GaN(10-10), with one OH on each top Ga and one H on each top N, etch step *Ga + *NH2 + HF(g) → *Ga-F + NH3(g) (HF turning NH2 into NH3; once the site has reacted with 1 HF), 0.99 nm² cell by r2SCAN+rVV10 -> zero-point energy correction to the adsorption energy prior to reaction 0.05 eV, change in zero-point energy from isolated reactants to isolated products -0.03 eV
Si(100)-(2×1) passivated with one Cl per dimer atom (two per dimer), etch step (*Si)SiCl3 + HCl(g) → *SiH + SiCl4(g) (HCl breaking the last Si-Si back bond; once the site has reacted with 2 Cl2), surface unit cell of 1.18 nm² by r2SCAN+rVV10 (remark: includes the strain of a crowded layer) -> ZPE correction to the adsorption energy before reaction 0.03 eV, change in zero-point energy from the separated reactants to the separated products 0.06 eV
bare monoclinic HfO2(001), etch step Br2(g) → Br (on 1 Hf and 1 O) + Br (on 2 Hf) (Br2 breaking its Br-Br bond), 1.06 nm² cell by r2SCAN+rVV10 (remark: the surface is metastable, as it has a lower form) -> ZPE correction to the adsorption energy before reaction 0.02 eV, reaction ZPE change, ΔZPE_rxn (product minus separated reactants) 0.02 eV
SiO2(101) surface (α-cristobalite) bearing 4.9 OH/nm² as single silanols, reaction O-SiH2(NEt2)* + O → O-SiH(NEt2)* + OH (hydrogen abstraction by a radical; following O-H* + SiH2(NEt2)2 → O-SiH2(NEt2)* + HNEt2; the grafted Si is bonded to one O of the surface), surface cell area 1.63 nm² by r2SCAN+rVV10 -> ZPE correction to the adsorption energy of the unreacted adsorbed state 0.01 eV, zero-point correction to ΔE_rxn, from the separated reactants to the separated products -0.03 eV